KScRu₂O₆ (100) (#44), 5.6 Å thick by HSEsol -> highest spin magnetic moment among all atomic sites 1.133 μ_B
BaMnPtO6 (P312) by PBEsol+SOC (remark: doubtful: the moment doesn't fit the electron count, so bands are partly filled on this k-mesh) -> highest spin magnetic moment among all atomic sites 1.991 μ_B, largest single-atom μ_orb (magnitude) 0.082 μ_B
magnesium tantalate (#136), Mn at the Mg position, 1 of 4 replaced by r2SCAN+rVV10 (remark: doubtful: differences from other cells or methods may come from unequal k-meshes, smearings or other settings) -> highest spin magnetic moment among all atomic sites 4.256 μ_B
NbSi₁₅N₁₆O₈ (#1) by PBEsol+SOC -> highest spin magnetic moment among all atomic sites 0.695 μ_B, largest single-atom μ_orb (magnitude) 0.027 μ_B
Cr₄NiGaS₈ (#119) by r2SCAN+rVV10 -> highest spin magnetic moment among all atomic sites 2.871 μ_B
VMo₂NbSe₈ (#187) by rVV10 -> highest spin magnetic moment among all atomic sites 0.936 μ_B
Fr₄TeO₅ (#79), Nb at the Te position, 1 of 4 replaced by OFR2 (remark: doubtful: the cell's symmetry or starting geometry may have kept it from a lower structure) -> highest spin magnetic moment among all atomic sites 0.224 μ_B
MoInO₄ (010) (#65), 13.6 Å thick by DFT (PBEsol) (remark: doubtful: the cell isn't fully relaxed) -> highest spin magnetic moment among all atomic sites 0.599 μ_B